Computed values

* bulk CuCl crystal (space group F-43m), etch reaction CuCl(s) + 2 CNCH3(g) → CuCl(CNCH3)2(g): ωB97M-V//r²SCAN+rVV10 (remark: only r2SCAN+rVV10 has a lab check's verdict) overall reaction energy per atom removed -0.20 eV
* fluorinated rutile SnO2(110) (9.3 F/nm²), reaction Sn* + 4 F* + H2(g) → Sn vacancy + SnHF3(g) + HF(g) at a top Sn atom (originally bonded to 5 O and 1 F), 1.29 nm² cell: rev-vdW-DF2//r²SCAN+rVV10 (remark: r2SCAN+rVV10 missed its lab check on which materials etch; sensitive to the slab's thickness) overall reaction energy per atom removed 4.76 eV
* InF3(01-12), reaction In* + 3 F* + 2 Ga(NMe2)3(g) → In vacancy + InF(NMe2)2(g) + 2 GaF(NMe2)2(g) at a top In atom (originally bonded to 6 F), 1.17 nm² cell: RPBE//r²SCAN+rVV10 (remark: r2SCAN+rVV10 missed its lab check on which materials etch) overall reaction energy per atom removed 2.65 eV
* bulk NiCl2 crystal (space group R-3m), etch reaction NiCl2(s) + 2 CH3SH(g) → Ni(SCH3)2(g) + 2 HCl(g): rev-vdW-DF2//r²SCAN+rVV10 (remark: only r2SCAN+rVV10 has a lab check's verdict; another spin state is close in energy) overall reaction energy per atom removed 2.67 eV